Formula & Symmetry & Functional & Cell volume per atom [Å³ per atom] \\
\hline
orthorhombic MoInO$_4$ & Cmmm & BEEF-vdW & 13 \\